When the reaction MoCl5 → MoCl5* (in which the surface's Si-Si bond parts) on Si(100)-(2×1), with one H on each dimer atom (1.18 nm² cell) is calculated with r²SCAN+rVV10 (remark: other bonds change too), the length of the new Cl-Si bond in the product is 2.13 Å.